## gas-phase ion-pair formation e⁻ + Si(vinyl)3 → Si(vinyl)2⁺ + C2H3⁻ + e⁻
PBE0-D3(BJ)//ωB97X-D3(BJ) results
remark: not checked against measurements
thermochemical onset at 0 K: 10.10 eV

## gas-phase dissociative electron attachment e⁻ + MoO2Cl(NEtMe) → MoO2Cl⁻ + NEtMe
B2GP-PLYP-D3(BJ)//ωB97X-D3(BJ) results
remark: not checked against measurements; a ground state's spin is unsure
thermochemical onset at 0 K: 1.62 eV

## gas-phase dissociative electron attachment e⁻ + SiEtCl → SiEt + Cl⁻
B2GP-PLYP-D3(BJ)//ωB97X-D3(BJ) results
remark: not checked against measurements
thermochemical onset at 0 K: 0.98 eV

## gas-phase reaction e + CH₂FO → HCOF + H⁺ + 2e, parent molecule: fluoromethoxy radical
B2GP-PLYP-D3(BJ)//ωB97X-D3(BJ) results
remark: not checked against measurements
thermochemical onset at 0 K: 13.91 eV

## gas-phase ion-pair formation e⁻ + SiHMe2 → SiHMe⁺ + CH3⁻ + e⁻
r2SCAN-D4//ωB97X-D3(BJ) results
remark: not checked against measurements
thermochemical onset at 0 K: 11.08 eV

## gas-phase EI fragmentation RuO₂F + e⁻ → [RuO₂]⁺ + F + 2e⁻
r2SCAN-D4//ωB97X-D3(BJ) results
remark: not checked against measurements
thermochemical onset at 0 K: 14.25 eV

## dissociative electron attachment to gas-phase CH₃CHF yielding F⁻ and CH₃CH, parent molecule: 1-fluoroethyl radical
CCSD(T)//ωB97X-D3(BJ) results
remark: not checked against measurements; a ground state's spin is unsure
thermochemical onset at 0 K: 1.81 eV

## polar dissociation of an isolated MoBr(CO)₃ molecule to MoBr(CO)₂⁻ and CO⁺ by electron impact
ωB97M-V//ωB97X-D3(BJ) results
remark: not checked against measurements
thermochemical onset at 0 K: 13.57 eV